Simulation summary

cubic iron(II,III) oxide / GGA-PBE (remark: the same as without the splitting, since it is a metal in PBE) / maximum phonon frequency at Γ with the non-analytical term correction: 599 cm-1
corundum-type Mg4Ta2O9 / revPBE / maximum phonon frequency at Γ with the non-analytical term correction: 776 cm-1
rocksalt barium selenide (space group Fm-3m, no. 225) / DFT-LDA / maximum phonon frequency at Γ with the non-analytical term correction: 172 cm-1 / LO(Γ) frequency: 172 cm-1 [lab value: zone-centre LO phonon = 156 cm⁻¹]
orthorhombic perovskite neodymium gallate / r2SCAN+D3 / maximum phonon frequency at Γ with the non-analytical term correction: 707 cm-1
mercurous chloride (HgCl) (space group I4/mmm, no. 139) / revPBE+D3 / maximum phonon frequency at Γ with the non-analytical term correction: 267 cm-1
rock-salt RbCl (space group Fm-3m) / r2SCAN+D3 / maximum phonon frequency at Γ with the non-analytical term correction: 178 cm-1 / LO(Γ) frequency: 178 cm-1 [lab value: zone-centre LO phonon = 173 cm⁻¹ (NaCl structure, 80 K, inelastic neutron scattering)]
covellite copper(II) sulfide / revPBE (remark: the same as without the splitting, since it is a metal in revPBE) / maximum phonon frequency at Γ with the non-analytical term correction: 421 cm-1
chalcopyrite zinc germanium phosphide / r²SCAN / maximum phonon frequency at Γ with the non-analytical term correction: 401 cm-1
zircon-type thulium phosphate / revPBE+D3 / maximum phonon frequency at Γ with the non-analytical term correction: 1161 cm-1
zircon-type LuVO4 (space group I41/amd) / revPBE+D3 / maximum phonon frequency at Γ with the non-analytical term correction: 943 cm-1
rhombohedral cuprous ferrite / DFT-LDA (remark: the same as without the splitting, since it is a metal in LDA) / maximum phonon frequency at Γ with the non-analytical term correction: 705 cm-1
Sn4As3 (space group R-3m, no. 166) / GGA-PBEsol (remark: the same as without the splitting, since it is a metal in PBEsol) / maximum phonon frequency at Γ with the non-analytical term correction: 165 cm-1
AlTi4N3 (space group P63/mmc) / SCAN (remark: the same as without the splitting, since it is a metal in SCAN) / maximum phonon frequency at Γ with the non-analytical term correction: 614 cm-1
wolframite-type magnesium tungstate / r2SCAN0 / maximum phonon frequency at Γ with the non-analytical term correction: 968 cm-1
rock-salt LiCl (space group Fm-3m) / r2SCAN+D4 / maximum phonon frequency at Γ with the non-analytical term correction: 405 cm-1 / LO(Γ) frequency: 405 cm-1 [lab value: zone-centre LO phonon = 398 cm⁻¹ (NaCl type, infrared reflectivity oscillator fit)]
rocksalt europium sulfide / vdW-DF3-opt2 (remark: the same as without the splitting, since it is a metal in vdW-DF3-opt2) / maximum phonon frequency at Γ with the non-analytical term correction: 216 cm-1 [lab value: zone-centre LO phonon = 33 meV, or 266 cm⁻¹ (approximate value)]